{"formula": "Au2SO4", "sg": "Fddd", "xc": "r2SCAN+D3(BJ)", "lattice parameter a [Å]": 4.960, "cell length b [Å]": 11.44, "unit-cell parameter c [Å]": 15.85, "density [g/cm^3]": 7.238, "nearest-neighbor distance averaged over all atoms [Å]": 1.653, "average layer spacing d_avg [Å]": 3.962}
{"formula": "Sn5Si9", "sg": "Cm", "case": "Bi substituting for Sn (site 3 of 5), 1 in 15", "xc": "DFT (PBE)", "lattice parameter a [Å]": 7.240, "cell length b [Å]": 4.176, "unit-cell parameter c [Å]": 24.11, "average distance from the dopant site to its 4 nearest neighbors [Å]": 2.783, "volumetric strain based on volume per atom [%]": 0.894}
{"formula": "AlTaZrC", "sg": "P6̄m2, No. 187", "case": "Hf_Zr, doped with 12.5% hafnium", "xc": "DFT (PBEsol)", "lattice parameter a [Å]": 3.156, "unit-cell parameter c [Å]": 14.21, "average distance from the dopant site to its 3 nearest neighbors [Å]": 2.234, "volumetric strain based on volume per atom [%]": -0.310}
{"formula": "monoclinic ZrO2", "sg": "P21/c", "case": "Ta substituting for Zr, 25% Ta", "xc": "DFT (PBE)", "lattice parameter a [Å]": 5.151, "cell length b [Å]": 5.192, "unit-cell parameter c [Å]": 5.365, "average distance from the dopant site to its 7 nearest neighbors [Å]": 2.106, "volumetric strain based on volume per atom [%]": -2.275}
{"formula": "In₃PAs₂", "sg": "I4̄m2, No. 119", "xc": "r2SCAN meta-GGA", "lattice parameter a [Å]": 4.274, "unit-cell parameter c [Å]": 18.10, "density [g/cm^3]": 5.277, "nearest-neighbor distance averaged over all atoms [Å]": 2.607, "shortest nearest-neighbor distance [Å]": 2.579}
{"formula": "Ge₃N₄", "sg": "I4̄3d, No. 220", "case": "In_Ge, 1 of 12 replaced", "xc": "DFT (PBE)", "lattice parameter a [Å]": 6.951, "average distance from the dopant site to its 4 nearest neighbors [Å]": 2.100, "volumetric strain based on volume per atom [%]": 3.416}
{"formula": "Bi2Te2S", "sg": "R-3m", "measured": "a = 4.238, c = 29.589 Å (tetradymite), density = 7.4 g/cm³ (tetradymite)", "xc": "PBE+D3(BJ)", "lattice parameter a [Å]": 4.247, "unit-cell parameter c [Å]": 29.39, "density [g/cm^3]": 7.653, "nearest-neighbor distance averaged over all atoms [Å]": 3.010, "average layer spacing d_avg [Å]": 9.797}
{"formula": "N-melilite (Y₂Si₃N₄O₃)", "case": "Ge_Si (next to 4 N), 1 of 12 replaced", "xc": "DFT (PBE)", "lattice parameter a [Å]": 7.674, "unit-cell parameter c [Å]": 4.948, "average distance from the dopant site to its 4 nearest neighbors [Å]": 1.846, "volumetric strain based on volume per atom [%]": 1.009}